DFT results

According to r2SCAN on HSE06 geometries, the (Fe_Ga + N_i) complex in GaN (charge +1, spin 5/2, about C1 symmetry, nucleus: Fe with 5 N at 1.90 to 2.03 Å, part of the defect and with the most spin) (remark: transition-metal guests' couplings missed their lab check; a state with opposed spins is lower; not HSE06's ground state; the orbital term is left out, and may be large) has an isotropic hyperfine constant a of iron-57 of -7.83 MHz and an anisotropic ⁵⁷Fe hyperfine coupling constant b (A∥ = a + 2b) of 2.39 MHz.